Computed values

Q: What does EV93 give for Hf2TaMoSi2 (Pmn21)?
A: The density of states within about 0.4 eV of the Fermi level is 0.286 states/eV per atom.

Q: What does r2SCAN+SOC give for a neutral vanadium-site vacancy in tetragonal Rh$_6$TaV (P4/mmm, tetragonal) (32-atom cell)?
A: The density of states within about 0.4 eV of the Fermi level is 0.744 states/eV per atom.

Task: estimate the optB88-vdW result for a neutral native aluminum interstitial in monoclinic Al$_3$C$_3$Hf$_4$Nb$_2$ (C2/c, monoclinic) (24-atom cell).
Answer: density of states within about 0.4 eV of the Fermi level 0.352 states/eV per atom

Q: What does mBEEF give for orthorhombic Cu$_5$NiPt$_2$ (Pmmm, orthorhombic)?
A: The density of states within about 0.4 eV of the Fermi level is 0.793 states/eV per atom.

Task: estimate the optB88-vdW result for a neutral titanium antisite on the germanium site (next to 5 Ge, 2 Mo and 3 Ti) in orthorhombic Ge$_6$Mo$_2$Ti (C222, orthorhombic) (36-atom cell).
Answer: density of states within about 0.4 eV of the Fermi level 0.418 states/eV per atom

Q: What does r2SCAN+SOC give for Sc2Ir3Rh3B4 (P2/m)?
A: The density of states within about 0.4 eV of the Fermi level is 0.381 states/eV per atom.

Task: estimate the GGA-PBEsol result for orthorhombic ordered Zr$_{0.5}$Ti$_{2.5}$Sn (Pmm2, orthorhombic).
Answer: density of states within about 0.4 eV of the Fermi level 1.092 states/eV per atom and energy of mixing from Ti3Sn and Zr3Sn in the Pmmn structure 28.42 meV/atom

Task: estimate the r²SCAN result for chlorine substituting for oxygen in rhombohedral La$_2$MgNbO$_6$ (R$\bar{3}$, rhombohedral) (1 in 18).
Answer: density of states within about 0.4 eV of the Fermi level 0.378 states/eV per atom

Task: estimate the r2SCAN+rVV10 result for a neutral Al vacancy in Mn2FeAl (F-43m) (32-atom cell).
Answer: density of states within about 0.4 eV of the Fermi level 0.877 states/eV per atom and spin polarisation near the Fermi level -45.53 %

Task: estimate the HSE06 result for rhombohedral IrNiSr$_2$ (R3m, rhombohedral).
Answer: density of states within about 0.4 eV of the Fermi level 0.578 states/eV per atom

Task: estimate the N12 result for W substituting for Cr in CaLa2CrO6 (R-3) (1 in 4).
Answer: density of states within about 0.4 eV of the Fermi level 0.274 states/eV per atom, spin polarisation near the Fermi level 100 %, net spin moment of the cell 8 μB and largest spin moment on one atom 2.401 μB

Task: estimate the GGA-PBEsol result for Pd2Sn (Pnma).
Answer: density of states within about 0.4 eV of the Fermi level 0.352 states/eV per atom